Computed values

compound, symmetry, method, principal EFG component Vzz at the Sr site [×10²¹ V/m²], asymmetry parameter of the electric field gradient at Sr, Sr NQCC (absolute value) [MHz], highest-frequency Sr NQR line [MHz], principal EFG component Vzz at the Zn site [×10²¹ V/m²], asymmetry parameter of the electric field gradient at Zn
SrZn₃Sb₃ (strontium zinc antimonide), "R3̄, no. 148", r2SCAN+rVV10, -0.90, 0.00, 6.67, 1.11, 1.06, 0.75